Computed values

monoclinic MgO<sub>4</sub>Zn<sub>3</sub> [No. 9]
functional: r²SCAN
energy relative to the ordered Pc structure: 0.130 meV/atom